Crystal, Space group, System, Method, Remark, Electron affinity [eV], observed
Ga5P2As2Sb, Cm, "(010) surface, 6.0 Å film", LDA, -, 5.00, -
ordered SnS1.5Se0.5, Cm, "sheet, 2-layer", LDA, -, 5.57, -
Pb2SnSe3 (11-20), P-3m1, 8.6 Å thick film, PBEsol, -, 3.76, -
HfSiC2 (11-20), P3m1, 10.1 Å thick film, WC, -, 2.52, -
Mg2ZnO3 (001), Immm, 9.1 Å thick film, PBE, -, 3.04, -
Cs2GeCl6 (111), Fm-3m, 11.8 Å thick film, HSE06, -, 3.84, -
In2SeS, R3m, "sheet, 2 layers", RPBE+D3, doubtful, 4.30, -
tetragonal GeO2 (001), -, 7.3 Å thick film, PBE, -, 6.61, -
InGaAl2S6 (010), Cm, 5.5 Å thick film, PBE, -, 4.00, -
MoS2, -, "neutral S on the Mo site in a sheet, supercell of 36 atoms at an in-plane biaxial strain of +1.5%", LDA, -, 5.24, -
HfO2, Pca21, "(100) surface, 5.2 Å film", PBEsol, -, 3.28, HfO2 (phase not stated): electron affinity 2.7 eV
Al3Sb2P (100), I-4m2, 4.2 Å thick film, PBE, -, 3.82, -
ordered InP0.5Sb0.5 (11-20), R3m, 6.6 Å thick film, PBEsol, -, 4.59, -
Sc3InAlN5 (110), I4mm, 4.4 Å thick film, LDA, -, 3.45, -
AgAlSSe (010), Cc, 12.5 Å thick film, PBE+D3(BJ), -, 4.09, -
zinc-blende AlAs, F-43m, "(110) surface, 4.1 Å film", r²SCAN+rVV10, -, 3.68, "AlAs (zincblende, F-43m): electron affinity 3.5 eV (298 K)"